DFT results

## Rb<sub>2</sub>InBiCl<sub>6</sub> in R3, rhombohedral
HSE06 results
lattice parameter a: 7.925 Å
lattice constant c: 20.05 Å
crystal density: 3.232 g/cc
avg. NN distance r<sub>NN</sub>: 2.882 Å
mean nearest-neighbor distance d<sub>NN</sub>(Cl): 2.724 Å

## VSiTe in P4/nmm, I substituting for Te, 1 in 8
r²SCAN+D3(BJ) results
lattice parameter a: 3.433 Å
lattice constant c: 9.636 Å
mean dopant-site bond length (CN = 4): 2.828 Å
relative change in volume per atom: 0.853 %

## YZrBi in I4/mmm, tetragonal
r2SCAN results
lattice parameter a: 4.334 Å
lattice constant c: 16.97 Å

## andalusite (Al<sub>2</sub>SiO<sub>5</sub>), As replacing Si, 1 in every 4 substituted
HSE06 results
lattice parameter a: 7.814 Å
b: 7.921 Å
lattice constant c: 5.614 Å
mean dopant-site bond length (CN = 4): 1.778 Å
relative change in volume per atom: 1.656 %

## Mg<sub>4</sub>Sc<sub>4</sub>Sn<sub>4</sub>PN<sub>11</sub> in P1, triclinic, middle dopant pair
HSE06 results
lattice parameter a: 8.175 Å
b: 8.180 Å
lattice constant c: 10.59 Å
minimum P–P separation: 4.763 Å

## Pt<sub>5</sub>GaP in P4/mmm, tetragonal, Ag replacing Ga, 1 in every 4 substituted
r2SCAN results
lattice parameter a: 3.901 Å
lattice constant c: 6.983 Å
mean dopant-site bond length (CN = 12): 2.841 Å
relative change in volume per atom: 0.771 %

## CdSnPSb in P1, triclinic, Pb replacing Sn, 1 in every 10 substituted
r2SCAN results
lattice parameter a: 6.265 Å
b: 6.261 Å
lattice constant c: 7.488 Å
mean dopant-site bond length (CN = 4): 2.770 Å
relative change in volume per atom: 0.547 %

## Hf<sub>3</sub>C<sub>2</sub>O in C2/m, monoclinic
r2SCAN results
lattice parameter a: 10.85 Å
b: 3.250 Å
lattice constant c: 9.212 Å
crystal density: 13.04 g/cc
avg. NN distance r<sub>NN</sub>: 2.245 Å
conventional-cell β: 115.5 degrees

## V<sub>4</sub>Ru<sub>3</sub>Co in P4/mmm, tetragonal, Mo replacing Ru (8-fold site), 1 in every 12 substituted
r2SCAN results
lattice parameter a: 2.990 Å
lattice constant c: 11.73 Å
mean dopant-site bond length (CN = 8): 2.578 Å
relative change in volume per atom: 0.152 %

## LiLa<sub>2</sub>FeO<sub>6</sub> in R-3, rhombohedral, Pt replacing Fe, 1 in every 4 substituted
r2SCAN results
remark: not the ground state
lattice parameter a: 5.491 Å
lattice constant c: 13.16 Å
mean dopant-site bond length (CN = 6): 1.964 Å
relative change in volume per atom: 2.166 %

## WRh<sub>3</sub> in Pm-3m, cubic
r2SCAN results
lattice parameter a: 3.833 Å
crystal density: 14.52 g/cc
avg. NN distance r<sub>NN</sub>: 2.711 Å
minimum interatomic distance: 2.711 Å

## Nb<sub>2</sub>Pd in P4/nmm, tetragonal
r2SCAN results
lattice parameter a: 3.305 Å
lattice constant c: 9.339 Å

## disilicon carbide in I4<sub>1</sub>/amd, tetragonal
r2SCAN results
lattice parameter a: 3.312 Å
lattice constant c: 14.33 Å
crystal density: 2.882 g/cc
avg. NN distance r<sub>NN</sub>: 1.942 Å
minimum interatomic distance: 1.942 Å

## rock-salt niobium monocarbide, N replacing C, 25% N doping
PBEsol results
lattice parameter a: 4.430 Å
mean dopant-site bond length (CN = 6): 2.215 Å
relative change in volume per atom: -1.210 %

## Co<sub>5</sub>Ni in P-62m, hexagonal
PBEsol results
lattice parameter a: 4.257 Å
lattice constant c: 3.962 Å

## Cd<sub>3</sub>STe<sub>2</sub> in Imm2, orthorhombic, Br replacing S, 1 in every 5 substituted
r2SCAN results
lattice parameter a: 4.555 Å
b: 13.56 Å
lattice constant c: 6.334 Å
mean dopant-site bond length (CN = 4): 2.936 Å
relative change in volume per atom: 3.107 %